Calculated properties

A neutral Ir vacancy in B19 MoIr (Pmma) (Ir-rich) was studied in r2SCAN, where its ΔE_f without atomic relaxation equals 3.70 eV and its total magnetic moment change ΔM equals 0.0 Bohr magnetons. Within r2SCAN, a neutral vacant Cu site (Va_Cu) in γ-TiCu (copper chemical potential at its upper limit) is found to have a ΔE_f without atomic relaxation of 1.44 eV and a total magnetic moment change ΔM of 0.0 Bohr magnetons. A neutral vacant O site (Va_O) in La6BO6N3 (Cmcm) (8f site at (0, 0.12, 0.61), O-rich conditions) was studied in r2SCAN, where its ΔE_f without atomic relaxation equals 6.38 eV. A neutral Pt vacancy in Pt6Si5 (P21/m) (site 2e at 0.01 0.25 0.28, Pt-rich) was studied in r2SCAN, where its ΔE_f without atomic relaxation equals 2.19 eV and its total magnetic moment change ΔM equals 0.0 Bohr magnetons. Within r2SCAN, a neutral Dy vacancy in Dy2Pd2Pb (P4/mbm) (Dy-rich) is found to have a ΔE_f without atomic relaxation of 3.37 eV and a change in total magnetic moment excluding 4f moments of 0.0 Bohr magnetons. Within r2SCAN, a neutral Mo vacancy in MoCr2MnAl2 (P4mm) (Mo-rich) is found to have a ΔE_f without atomic relaxation of 1.56 eV and a total magnetic moment change ΔM of 2 Bohr magnetons. A neutral vacant Ba site (Va_Ba) in BaIn2O4 (P2_1/c) (Wyckoff 4e, x = 0.08, y = 0.24, z = 0.44, barium-rich growth conditions) was studied in r2SCAN, where its ΔE_f without atomic relaxation equals 10.06 eV. Within r2SCAN, a neutral Si vacancy in Ti4SiC2 (Cmcm) (Si-rich) is found to have a ΔE_f without atomic relaxation of 3.05 eV and a total magnetic moment change ΔM of 0.0 Bohr magnetons.